Simulation summary

Compound & Space group & Theory & Formation energy per atom [eV/atom] \\
\hline
tetragonal Mn$_{9}$Si$_{7}$N$_{16}$ & P$\bar{4}$ & r2SCAN & -0.96 \\